DFT results

According to GGA-PBEsol, Li3ScBi2 in P-3m1 has a theoretical density of 6.544 g cm⁻³, a mean NN distance of 2.801 angstrom, a lattice parameter a of 4.541 angstrom, a c-axis length of 6.874 angstrom and an average Sc-site bond length (14 nearest neighbors) of 3.313 angstrom.